gaseous Co(SiH3)Cp
functional: ωB97X-D3(BJ)
magnitude of the dipole moment: 3.25 D